Ca₅GeZn₄ (P4/mmm)
functional: PET-OMat-S (machine-learned potential)
energy of formation: -0.3 eV per atom

InBi2Se4 (R-3m)
functional: LDA+SOC
energy of formation: -0.3 eV per atom